Calculated properties

We ran r2SCAN on an O atom (bonded to 1 In, 1 Ga and 1 Zn; 3.26 Å from the defect) at an O vacancy (charge +2; the missing O was bonded to 1 In, 1 Ga and 1 Zn; nearest metals Zn at 2.4 Å, In at 2.5 Å, Ga at 2.7 Å, Zn at 3.0 Å and In at 3.2 Å) in low-density amorphous InGaZnO4 (5.53 g/cm³) (remark: not checked against measurements; a learned potential made the glass; without the cell's charged background, about 0.2 eV higher per unit of positive charge; with the core hole its sign may differ) and found that its initial-state O 1s binding-energy shift (relative to its element's mean in the defect-free film) is -0.01 eV and its initial-state O 1s binding-energy shift (relative to the same atom without the defect) is 0.07 eV.